Computed values

Compound & Space group & Case & Functional & Remark & Result \\
\hline
Ag$_5$Al$_4$ intermetallic & I4/mmm, no. 139 & (100) surface, 8.7 Å slab & DFT-PBEsol & - & average DOS within approximately ±0.2 eV of the Fermi level 0.338 states/eV per atom \\
WIr2Ga & P4/mmm & (110) surface, 10.0 Å film & hybrid DFT (HSE06) & doubtful & average DOS within approximately ±0.2 eV of the Fermi level 0.447 states/eV per atom \\
Rh$_5$Pd intermetallic & P4/mmm, no. 123 & (110) surface, 7.6 Å slab & DFT (r2SCAN) & - & average DOS within approximately ±0.2 eV of the Fermi level 1.805 states/eV per atom \\
calcium iridium phosphide (CaIrP) & - & slab model of the (100) surface, slab thickness of about 8 Å, indexed in the ordered cell, Ca atoms nearest the surface replaced with Sr & HISS & - & average DOS within approximately ±0.2 eV of the Fermi level 0.302 states/eV per atom; DOS spin polarization near E$_F$ 12.24 %; largest single-site spin moment (m$_{max}$) 0.095 Bohr magnetons \\
vanadium nickel germanide (VNi$_2$Ge) & P2$_1$/m, no. 11 & (010) surface, 5.7 Å slab & DFT (r2SCAN) & - & average DOS within approximately ±0.2 eV of the Fermi level 0.973 states/eV per atom \\
IrNiCuAl intermetallic & F-43m, no. 216 & (110) surface, 4.1 Å slab & hybrid DFT (HSE06) & - & average DOS within approximately ±0.2 eV of the Fermi level 0.515 states/eV per atom \\
MgNiSn$_2$ intermetallic & Cmmm, no. 65 & (100) surface, 4.6 Å slab & DFT (r2SCAN) & - & average DOS within approximately ±0.2 eV of the Fermi level 0.563 states/eV per atom \\
Y$_4$AuAl$_3$ intermetallic & P4/mmm, no. 123 & (110) surface, 5.0 Å slab & r2SCAN+SOC & doubtful & average DOS within approximately ±0.2 eV of the Fermi level 0.760 states/eV per atom \\
VPd5 & Cmmm & (010) surface, 5.7 Å film & DFT (r2SCAN) & - & average DOS within approximately ±0.2 eV of the Fermi level 0.950 states/eV per atom; DOS spin polarization near E$_F$ 30.02 %; largest single-site spin moment (m$_{max}$) 1.545 Bohr magnetons \\
inverse trirutile WV$_2$O$_6$ & - & (001) surface, 12.9 Å slab & BEEF-vdW & - & average DOS within approximately ±0.2 eV of the Fermi level 0.476 states/eV per atom; DOS spin polarization near E$_F$ 80.99 %; largest single-site spin moment (m$_{max}$) 1.553 Bohr magnetons \\
TiZnBi intermetallic & - & slab model of the (001) surface, ~14 Å thick ({001} of the parent tetragonal lattice) & DFT (r2SCAN) & - & average DOS within approximately ±0.2 eV of the Fermi level 0.578 states/eV per atom \\
Mo2RuNi & - & (100) film, about 8 Å thick ({110} on the underlying tetragonal axes), with Ag for the outermost Ni & DFT (r2SCAN) & - & average DOS within approximately ±0.2 eV of the Fermi level 0.914 states/eV per atom \\